{"formula": "orthorhombic Sr2Zn3Al", "sg": "Fmmm, orthorhombic", "xc": "DFT (r2SCAN)", "CIE 1976 lightness": 85, "color coordinate a*": -3, "b* value": 26, "C*ab": 26}
{"formula": "rhombohedral ordered NiGa0.25Al0.75", "sg": "R3, rhombohedral", "xc": "DFT (r2SCAN)", "Ni 3d partial density of states at the Fermi level per eV per Ni atom": 0.33, "Ga 4s partial density of states at the Fermi level per eV per Ga atom": 0.030, "Ga 4p partial density of states at the Fermi level per eV per Ga atom": 0.20, "Al 3p partial density of states at the Fermi level per eV per Al atom": 0.19}
{"formula": "langasite-type barium tantalum gallium silicate", "xc": "DFT (r2SCAN)", "average Bader volume of Ba [Å^3]": 24.0, "average Bader volume of Ga [Å^3]": 8.4, "average Bader volume of Ta [Å^3]": 8.9, "average Bader volume of Si [Å^3]": 2.9, "average Bader volume of O [Å^3]": 15.4}
{"formula": "rhombohedral ZnScGaO4", "sg": "R3m, rhombohedral", "xc": "DFT (r2SCAN)", "Sc quadrupolar coupling constant CQ (absolute value) [MHz]": 23.2, "position of the highest-frequency peak in the scandium NQR spectrum [MHz]": 4.97, "electric field gradient Vzz at Ga [×10²¹ V/m²]": -3.76, "η of the EFG at Ga": 0.00, "Ga quadrupolar coupling constant CQ (absolute value) [MHz]": 15.6, "position of the highest-frequency peak in the gallium NQR spectrum [MHz]": 7.78}
{"formula": "orthorhombic K2SiN2", "sg": "Ibam, orthorhombic", "xc": "DFT (r2SCAN)", "energy offset between the first and second valence bands [eV]": 1.26}
{"formula": "KSr2TcO5", "sg": "Immm", "xc": "DFT (r2SCAN)", "minimum Tc–O interatomic distance [Å]": 1.93, "minimum Sr–O interatomic distance [Å]": 2.45, "minimum K–O interatomic distance [Å]": 2.98}
{"formula": "monoclinic Rb3NdTb2S6", "sg": "C2/m, monoclinic", "xc": "r²SCAN+rVV10", "V/N [Å3/atom]": 27.8}
{"formula": "tetragonal CrMnPt14", "sg": "P4/mmm, tetragonal", "xc": "DFT (r2SCAN)", "Mn quadrupolar coupling constant CQ (absolute value) [MHz]": 1.19, "position of the highest-frequency peak in the manganese NQR spectrum [MHz]": 0.357}
{"formula": "orthorhombic PdAu8Sn2", "sg": "Immm, orthorhombic", "xc": "DFT (r2SCAN)", "DOS at EF [per eV per atom]": 0.34}
{"formula": "orthorhombic Ce2Co3Ge5", "sg": "Ibam, orthorhombic", "xc": "DFT (r2SCAN)", "magnetization [T]": 0.007, "spin polarization at the Fermi level [%]": 54}
{"formula": "tetragonal LaRh2PdB", "sg": "P4/mmm, tetragonal", "xc": "DFT (r2SCAN)", "mean Bader charge on lanthanum atoms [e]": 1.53, "mean Bader charge on rhodium atoms [e]": -0.51, "mean Bader charge on palladium atoms [e]": -0.41, "mean Bader charge on boron atoms [e]": -0.10}
{"formula": "LaZrNi2P2", "sg": "P-3m1", "xc": "DFT (r2SCAN)", "mean ε2 over 800–2500 nm (interband only, no Drude term)": 18}
{"formula": "orthorhombic NH4InI3", "sg": "Pmm2, orthorhombic", "xc": "r²SCAN+rVV10", "V/N [Å3/atom]": 24.4}
{"formula": "monoclinic NaCe4N5", "sg": "C2/m, monoclinic", "xc": "DFT (r2SCAN)", "electron occupation of the 5d subshell per cerium atom": 1.6, "band center ε_5d − EF of occupied Ce states [eV]": -3.06, "electron occupation of the 4f subshell per cerium atom": 1.0, "band center ε_4f − EF of occupied Ce states [eV]": -1.31, "electron occupation of the 2p subshell per nitrogen atom": 3.9, "band center ε_2p − EF of occupied N states [eV]": -2.74}
{"formula": "cubic HfZrMnRh", "sg": "F-43m, cubic", "xc": "DFT (r2SCAN)", "ε″ (interband, 0.5 eV)": 67, "ε″ (interband, 0.75 eV)": 48, "ε″ (interband, 1 eV)": 38, "ε″ (interband, 1.25 eV)": 35, "ε″ (interband, 1.5 eV)": 30, "ε″ (interband, 2 eV)": 24}
{"formula": "orthorhombic NbVMo14", "sg": "Cmmm, orthorhombic", "xc": "DFT (r2SCAN)", "DOS at EF [per eV per atom]": 0.49}